Mg$_{3}$PtRu$_{2}$Sn$_{3}$ (P$\bar{6}$2m)
functional: r²SCAN
magnitude of the Ru quadrupole coupling constant: 68.1 MHz
position of the highest-frequency peak in the ruthenium NQR spectrum: 20.4 MHz
EFG tensor eigenvalue V$_{zz}$ for Sn: 10.5 ×10²¹ V/m²
asymmetry parameter of the electric field gradient at Sn: 0.42

IrNiSi$_{2}$Sr (I$\bar{4}$m2)
functional: r²SCAN
magnitude of the Ni quadrupole coupling constant: 10.4 MHz
position of the highest-frequency peak in the nickel NQR spectrum: 5.19 MHz
EFG tensor eigenvalue V$_{zz}$ for Si: -2.57 ×10²¹ V/m²
asymmetry parameter of the electric field gradient at Si: 0.84

Rb4LiAg3F12 (Im-3m)
functional: r²SCAN
magnitude of the Li quadrupole coupling constant: 0.089 MHz
position of the highest-frequency peak in the lithium NQR spectrum: 0.045 MHz
EFG tensor eigenvalue V$_{zz}$ for Ag: -14.7 ×10²¹ V/m²
asymmetry parameter of the electric field gradient at Ag: 0.08

BaSrCa2Pd (P4/mmm)
functional: r²SCAN
magnitude of the Sr quadrupole coupling constant: 7.01 MHz
position of the highest-frequency peak in the strontium NQR spectrum: 1.17 MHz
EFG tensor eigenvalue V$_{zz}$ for Ca: -3.86 ×10²¹ V/m²
asymmetry parameter of the electric field gradient at Ca: 0.00
magnitude of the Ca quadrupole coupling constant: 3.81 MHz
position of the highest-frequency peak in the calcium NQR spectrum: 0.816 MHz

Ir$_{2}$MnV (Pmm2)
functional: r²SCAN
magnitude of the Mn quadrupole coupling constant: 17.3 MHz
position of the highest-frequency peak in the manganese NQR spectrum: 4.79 MHz

Al$_{4}$Ga$_{2}$Sr (Cmmm)
functional: r²SCAN
magnitude of the Ga quadrupole coupling constant: 9.77 MHz
position of the highest-frequency peak in the gallium NQR spectrum: 5.15 MHz

Cu$_{4}$GePd (C2/m)
functional: r²SCAN
magnitude of the Ge quadrupole coupling constant: 14.6 MHz
position of the highest-frequency peak in the germanium NQR spectrum: 2.24 MHz

HfPd$_{2}$Sc (P4/mmm)
functional: r²SCAN
magnitude of the Hf quadrupole coupling constant: 310 MHz
position of the highest-frequency peak in the hafnium NQR spectrum: 66.5 MHz
EFG tensor eigenvalue V$_{zz}$ for Pd: 1.74 ×10²¹ V/m²
asymmetry parameter of the electric field gradient at Pd: 0.90
magnitude of the Pd quadrupole coupling constant: 27.7 MHz
position of the highest-frequency peak in the palladium NQR spectrum: 7.46 MHz